Computed values

CoFeSi (space group P-3m1) was studied in r²SCAN, where its E_hull equals 38 meV atom⁻¹, its cohesive energy (E_coh) equals 5.04 eV per atom, its N(EF) equals 0.21 per eV per atom, its unenhanced Sommerfeld coefficient γ equals 1.47 mJ/(mol K²) and its calculated density equals 7.41 g cm⁻³. Holes in Bi3Te2S (space group P-3m1) was studied in r²SCAN+SOC (remark: The undoped crystal's own electrons and holes change the coefficient by 10 μV/K or more up to 10¹⁹ per cm³ at 300 K, up to 10²⁰ at 600 K and up to 10²⁰ at 900 K, and the second set's often at heavier doping and lower temperature too. Those values hang on the gap, and on giving electrons and holes the same relaxation time. r2SCAN usually makes a gap too narrow. HSE06 gives these bands a gap of 0.04 eV), where its thermoelectric power (TEP) at 900 K with doping of 1e+18 per cubic centimetre equals 1 uV/K, its thermoelectric power (TEP) at 900 K with doping of 1e+19 per cubic centimetre equals 3 uV/K and its thermoelectric power (TEP) at 900 K with doping of 1e+20 per cubic centimetre equals 28 uV/K. A Zn self-interstitial (Zn_i) in V2Zn4O9 (space group P21) (in the growth that favours it most) was studied in r²SCAN with HSE06 band edges, where its energy of formation for net charge +1 with the electron chemical potential at the VBM equals -0.40 eV. Zn11AuSr (space group C2/m) was studied in r²SCAN, where its electric field gradient (EFG) Vzz at gold nuclei equals -2.44 ×10²¹ V/m² and its gold electric field gradient (EFG) asymmetry parameter equals 0.18. MnMoV2 (space group P4/mmm) was studied in r²SCAN, where its minimum spin-wave velocity equals 110 km/s. K2CuIn3Se6 (space group C2/c) (on the r2SCAN+rVV10 structure) was studied in G0W0@r²SCAN, plus r²SCAN's shift by spin-orbit coupling, where its calculated minimum direct band gap equals 2.06 eV. Within r²SCAN+SOC, electron transport in NbYN2 (space group P63/mmc) (remark: The undoped crystal's own electrons and holes change the coefficient by 10 μV/K or more up to 10¹⁹ per cm³ at 300 K, up to 10¹⁹ at 600 K and up to 10²⁰ at 900 K, and the second set's often at heavier doping and lower temperature too. Those values, of which some even have their sign reversed, hang on the gap, and on giving electrons and holes the same relaxation time. r2SCAN usually makes a gap too narrow. HSE06 gives these bands a gap of 0.35 eV) is found to have a thermoelectric power (TEP) at 300 K with doping of 1e+18 per cubic centimetre of -5 uV/K. Within r²SCAN, Pr3UO6Cl3 (space group P63/m) (remark: 4f levels left out) is found to have a formation enthalpy with spin-orbit coupling of -3.374 eV per atom. Within r²SCAN+SOC, SnAlSe (space group R-3m) (remark: The undoped crystal's own electrons and holes change the coefficient by 10 μV/K or more up to 10²⁰ per cm³ at 300 K, up to 10²⁰ at 600 K and up to 10²¹ at 900 K, and the second set's often at heavier doping and lower temperature too. Those values, of which some even have their sign reversed, hang on the overlap, and on giving electrons and holes the same relaxation time. r2SCAN can close a real gap. HSE06 gives these bands no gap) is found to have a thermopower S (undoped, T = 300 K) of 2 uV/K. Within r²SCAN+rVV10, the orthorhombic LaInO3(110)/trigonal GeO2(10-10) interface is found to have a separation work of 1.62 J/m^2, a minimum atom–atom distance between film and substrate of 1.79 angstrom and an interfacial dipole energy of -1.42 eV. Within r²SCAN, In2Sr8Si (space group Immm) is found to have an indium electric field gradient (EFG) asymmetry parameter of 0.41, an electric field gradient (EFG) Vzz at silicon nuclei of -2.84 ×10²¹ V/m² and a silicon electric field gradient (EFG) asymmetry parameter of 0.79. Within r²SCAN with HSE06 band edges, a vanadium-on-Zr antisite defect in V2ZrCaO8 (space group I-4m2) is found to have a (+1/0) CTL above the VBM of 1.76 eV, a donor ionization energy (+1/0) of 2.22 eV, an acceptor ionization energy (0/-1) of 2.43 eV and a (0/-1) CTL below the CBM of 1.55 eV. MgHgSe2 (space group R3m) was studied in r²SCAN+rVV10, where its Hg quadrupolar coupling magnitude equals 7.89 MHz and its position of the highest-frequency peak in the mercury NQR spectrum equals 3.95 MHz. Within r²SCAN with HSE06 band edges, Al on Ge's site in Zr3GeO8 (space group I-42m) (in the growth that favours it most) is found to have a formation energy for EF in the middle of the band gap of 0.22 eV. Within HSE, a complex of a substitutional N impurity at the O site and a substitutional Ca impurity at the La site (N_O–Ca_La) in rhombohedral AlLaO3 (space group R-3c) (remark: Ca_La–N_O(+6) may not be converged; shallow levels aren't counted) is found to have a highest stable charge state q_max of 6 e. A substitutional Nb impurity at the W site (Nb_W) in orthorhombic W3Y2O12 (site 8d at 0.14 0.11 0.38, in the growth that favours it most) was studied in r²SCAN with HSE06 band edges, where its energy of formation for net charge +2 with the electron chemical potential at the VBM equals 0.47 eV, its energy of formation for net charge 0 with the electron chemical potential at the VBM equals 3.34 eV and its energy of formation for net charge -1 with the electron chemical potential at the VBM equals 4.85 eV.